Calculated properties

Q: What does HSE06 hybrid DFT give for an O atom (bonded to 2 Si at 1.62 to 1.65 Å with an angle of 138°; 3.3 Å from the defect's centre; 0.7 Å into the amorphous SiO2 from the Si/SiO2 interface at the channel's upper face) at a Si dangling bond (backed by three Si, a centre of the Pb family) (charge +1; 1.1 Å into the Si from the Si/SiO2 interface at the channel's upper face) in a stack of HfO2/SiO2/Si(110) (remark: one small model of the interface)?
A: The intrinsic-atomic-orbital (IAO) charge of O (ground state) is -0.89 e.

Q: What does r2SCAN with semicore states give for an In atom (bonded to 5 O at 2.05 to 2.20 Å) in amorphous In-Ga oxide (In:Ga = 3:1) (defect-free, quenched sample 3) (remark: such values missed their lab check, which had only other elements; a learned potential made the glass)?
A: The quadrupole coupling C_Q of ¹¹⁵In is -269 MHz.

Q: What does r2SCAN meta-GGA give for Si on Hf's site next to interstitial H in HfZrO4 (space group Pc) (polar orthorhombic phase, Hf and Zr in alternate (001) planes, charge -1) (remark: such values missed their lab check)?
A: The initial-state O 1s binding-energy shift from the perfect crystal (one atom 2.6 Å from the defect's centre) is -0.68 eV, the initial-state O 1s binding-energy shift from the perfect crystal (one atom 3.4 Å from the defect's centre) is -0.16 eV and the initial-state O 1s binding-energy shift from the perfect crystal (one atom 3.6 Å from the defect's centre) is -0.23 eV.

Task: estimate the PBE0-D3(BJ)/SMD//B3LYP-D4 result for H2SO4-mediated water attack that cleaves the Si–O bond of Si(OSiH3)2(CH3)-OSiH3 (a molecular model of a low-κ organosilicate) in aqueous solution (associative mechanism, 3 additional explicit waters, preformed etchant complex at 1 mol/L) (remark: this method missed its lab check; in ωB97M-V/SMD it lies below a neighboring minimum, so is no barrier from that side).
Answer: Gibbs energy of the first transition state relative to the separated reactants (Si-O forms and 2 H transfers, 25 °C) 84.0 kJ/mol

Task: estimate the DFT (PBEsol) result for the band of the Si-O stretch of OH bonded to Hf and Si (one mode per cell) at the reacting site before the step O-H* + O-HfCl3* → (O)2HfCl2* + HCl (earlier: HfCl4 binds at O-H and loses Cl as HCl) on amorphous SiO2 slab bearing 4.1 OH per square nanometer of surface (cell area 1.5 nm²) (remark: not checked against measurements; one small patch, and a learned potential made the glass).
Answer: infrared intensity (per cell, field normal to the surface) 16 km/mol

Q: What does rev-vdW-DF2 give for an adlayer of NH on Si-terminated IrSi(011) (axes b < a < c) (surface cell area 1.57 nm²) (remark: not checked against measurements; the surface itself rearranges; the thin slab's top layer has slid)?
A: The mean formation energy per adsorbate (13.3 per nm², against NH3(g) and H2(g)) is 0.41 eV.

Q: What does r2SCAN meta-GGA give for arsenic in an interstitial position in α-germanium (lowest-energy state along the hop path) (remark: a rival form or path lies close; this method missed its lab check)?
A: The relaxation volume (charge 0) is 29.6 Å³.

Q: What does r2SCAN-D4//ωB97X-D3(BJ) give for the gas-phase reaction Mo(cyclo[CH2CHCHCHCHCHCH])(CO)2 + SiF(OH)(OSiH3)2 → MoH(cyclo[CH2CHCHCHCHCHCH])(OSiF(OSiH3)2)(CO)2 (second reactant: a molecular model of a silanol beside a fluoride; surface modeled: silica) (remark: not checked against measurements)?
A: The activation enthalpy at 298 K (from separated reactants, singlet path) is -33.5 kJ/mol.

Task: estimate the r2SCAN+rVV10 result for a coherent epitaxial Mo film on W(100) (2 ML film) (remark: the slab's magnetism may be an artefact).
Answer: work function 3.90 eV, shortest distance from the first layer to substrate W 2.76 Å, Bader charge per atom of the first layer 0.12 e, magnitude of the top layer's Hirshfeld spin moment per atom 0.04 μB and top layer's d-band centre relative to the Fermi level 0.04 eV

Task: estimate the ωB97M-V//ωB97X-D3(BJ) result for the gas-phase dissociative electron attachment e⁻ + BH(OH2) → B(OH2)⁻ (as loosely held pieces) + H (remark: not checked against measurements; a structure keeps a stray imaginary mode; the neutral has a lower form).
Answer: thermochemical threshold energy at 0 K -2.10 eV

Task: estimate the transition-state theory on rev-vdW-DF2//r2SCAN+rVV10 result for the reaction [C4H8O]* + Ru(PhEt)(Et-chd) → [C4H8O]Ru(PhEt)* + Et-chd (Ru(PhEt)(Et-chd) = (1-ethyl-1,4-cyclohexadiene)(ethylbenzene)ruthenium) at a full inhibitor layer of butanal (bound by butanal → C4H8O*; 0.9 per nm²) on amorphous Si3N4 with 4.3 NH2 and 4.3 NH per nm² (1.16 nm² cell, gas at 10 Pa) (remark: not checked against measurements; a spectator ligand has slipped on or left its metal; from a constrained structure, not a true saddle; its edge-sharing tetrahedra may be unusually reactive; one patch of a glass that a learned potential made; the constraint may raise the top; the slab has a lower form; with estimated vibrations).
Answer: log10 of the rate constant of the reaction from the adsorbed state in s⁻¹ (250 °C) -19.7

Task: estimate the DD-r2SCAN result for Al on Si's site in 4H-SiC (space group P63mc) (on the hexagonal site of Si, net spin 1 μB at charge 0 and 0 μB at charge -1).
Answer: transition level above valence band (0/-1) 0.25 eV and transition level below conduction band (0/-1) 3.25 eV
Measurements on SiC (4H, P63mc) find a defect level above the valence band of 200 meV, or 0.2 eV (for Al, acceptor, approximate) and a defect level above the valence band of 190 meV (for Al, shallow acceptor).